Calculated properties

Mg3SeS2 (No. 63)
functional: DFT-HSE06
remark: doubtful: it includes the strain energy of another functional's geometry
mixing enthalpy with respect to P63/mmc MgSe and P63/mmc MgS: 10.04 meV atom⁻¹